First-principles data

Q: What does HSE give for a carbon dopant on an oxygen site adjacent to a magnesium dopant on a hafnium site in monoclinic HfO2 in P21/c, #14 (charge 0, spin 1, on the O site with 3 Hf at a mean 2.08 Å, about C1 symmetry, nucleus: O with 4 Hf at 2.10 to 2.28 Å, 2.59 Å from the atom with the most spin) (remark: the ground state is unsure)?
A: The p-orbital spin population in the atom's PAW sphere is 0.026 electrons.

Q: What does HSE give for F on O's site next to N on O's site in α-Al2O3 in R-3c (charge +1, spin 1/2, about C1 symmetry, nucleus: N with 4 Al at 1.88 to 2.10 Å, part of the defect and with the most spin)?
A: The p-orbital spin population in the atom's PAW sphere is 0.526 electrons.